- organosilicate glass (SiCOH) in porous form (methyl:Si = 2:3, cell formula Si27C18O45H54), one CH4 molecule, at the transition state in the bottleneck of one cell, centered 2.66 Å from the nearest atom of the unperturbed glass, shortest contact H···H 2.25 Å: r2SCAN+rVV10 (remark: the glass is a bond-switching model; one of the path's saddles is unconfirmed, so the barrier may be too low) total Bader charge of the molecule -0.01 e, largest bond distance within the molecule 1.092 Å, max. atomic displ. (host atoms) 0.17 Å, ΔE_strain of the amorphous host 0.01 eV
- a free-standing (111) film of 5 cation layers cut from polar orthorhombic (Pca21) ZrO2, polar axis c, with 3 H2O taken up on each face and 1 × (H⁺ taken off on the positive face and H⁺ added on the negative face) per 46 Å² cell: r2SCAN+rVV10 (remark: the same calculation in HSE06 missed its lab check; sensitive to the arrangement of H; the k-mesh can miss a band edge) bulk-referenced ionization potential of the positively polarized surface 5.82 eV, ionization energy from the bulk VBM at the negative polar surface 6.24 eV
- cubic aluminum arsenide (F-43m), anti-phase boundary on the (110) plane, laterally shifted from the ideal geometry, n = 2×10²⁰ cm⁻³: r²SCAN (remark: not checked against measurements) fault energy per unit area 972 mJ/m²
- an isolated pair of neutral Sr and Pd atoms, lowest electronic state found, the interaction energy over the bare nuclei's repulsion: scalar-relativistic r2SCAN (remark: not checked against measurements) Coulomb screening factor for atoms 2.2 Å apart -0.000211
- isolated system of one neutral yttrium atom and one neutral barium atom, pair energy minus the sum of the isolated-atom energies, lowest state found: scalar-relativistic CCSD(T) (remark: not checked against measurements) pair interaction energy at an interatomic distance of 0.35 Å 8380.7 eV, pair interaction energy at an interatomic distance of 0.4 Å 5749.9 eV, pair interaction energy at an interatomic distance of 0.45 Å 4128.4 eV, pair interaction energy at an interatomic distance of 0.5 Å 3071.2 eV, pair interaction energy at an interatomic distance of 0.6 Å 1775.0 eV, pair interaction energy at an interatomic distance of 0.7 Å 1042.4 eV
- solid Hf(C5Me5)(C9H13N2)(Me)2 (C9H13N2 has SMILES CC(C)(C)N=Cc1ccc[n-]1), crystal of discrete molecules packed in P21/c, 4 f.u. in the primitive cell: rev-vdW-DF2 ρ_calc 1.642 g/cm3, unique-axis lattice constant 8.310 Å
- a-Ta2O5 slab with 4.7 surface OH per nm², HfCl4 adsorbed on a full inhibitor layer of (dimethylamino)trimethylsilane (bound by SiMe3(NMe2) + H* → SiC3H9* + C2H7N; 3.9 per nm²), 1.27 nm² surface unit cell: r2SCAN+rVV10 (remark: one patch of a glass that a learned potential made; the slab has a lower form) smallest separation between an Cl atom of the molecule and an H atom of an inhibitor 2.93 Å, z(Hf, precursor) − z(top heavy atom, undisturbed layer) 1.4 Å, Q_Bader(adsorbate) 0.01 e
- tetragonal BaTiO3(001) film (space group P4mm) between two short-circuited RuO2-terminated SrRuO3(001) electrodes, ferroelectric thickness 17 cation layers, BaO terminal planes, -2% strain along both in-plane axes, cubic perovskite SrRuO3 contacts strained to match the film, ideally abrupt interfaces, one domain: r2SCAN+rVV10 (remark: not checked against measurements) mid-film strain along the film normal, referenced to bulk with identical in-plane lattice constants -1.1 %, mean bulk cation–anion polar displacement along the out-of-plane direction 0.20 Å
- gallium zinc oxide (amorphous, 2 Ga per 1 Zn), O atom (neighbours Ga at 1.83 Å (which has 3 O), Ga at 1.89 Å (4 O), Zn at 2.13 Å (4 O); 3.15 Å from the defect) at an O vacancy holding one H (charge 0; as H on metal; the missing O was bonded to 3 Ga; nearest metals Ga at 1.7 Å, Ga at 1.9 Å, Ga at 2.2 Å, Zn at 3.1 Å and Ga at 3.1 Å): LAK on r2SCAN geometries (remark: not checked against measurements; a learned potential made the glass; this form is never the stable one in HSE06) ¹⁷O isotropic hfcc -40.0 MHz, ¹⁷O hyperfine principal value (smallest in magnitude) -31.1 MHz, ¹⁷O hyperfine principal value (intermediate in magnitude) -31.5 MHz, principal ¹⁷O HFCC (largest in magnitude) -57.3 MHz
- amorphous In-Ga oxide (In:Ga = 3:1), In atom (with a share of the trapped electrons; neighbours O at 2.08, 2.10, 2.19, 2.27 and 2.38 Å; nearest metal In at 3.05 Å; 5.49 Å from the defect) at interstitial H (charge -1; as a hydroxyl; nearest metals In at 2.6 Å, Ga at 2.6 Å, In at 2.8 Å, In at 2.8 Å and In at 3.1 Å): r²SCAN (remark: not checked against measurements; a learned potential made the glass; it may ionize in a larger cell; metals trap two of the electrons, and in HSE06 such forms are almost never as stable as charge +1; includes a lasting rearrangement of the glass; without the cell's charged background, about 0.2 eV higher per unit of positive charge; with the core hole its sign may differ) initial-state contribution to the In 1s binding energy shift from the average over In atoms in the defect-free film -0.20 eV, ΔEB(In 1s, initial state) with respect to the same site in the defect-free cell 0.42 eV
- Ag at the coincidence interface of Mo(110) with Ti-terminated TiN(111), one solute atom per 0.98 nm², matched at 14:13 surface cells, rotated by 0.8°, TiN strained by 0.2% and -2.7%: r²SCAN (remark: this method missed its lab check; an idealized interface, with no sites tried inside the TiN) ΔW_sep per solute atom (Rice-Wang), solute on the Mo fracture surface, negative for embrittlement -0.97 eV, areal change in interface separation energy caused by the solute, solute left on the Mo surface -0.16 J/m^2
- the gas-phase dissociative ionization e⁻ + ZrH3 → ZrH2⁺ + H + 2 e⁻: CCSD(T)//ωB97X-D3(BJ) (remark: not checked against measurements) thermochemical threshold at 0 K 10.12 eV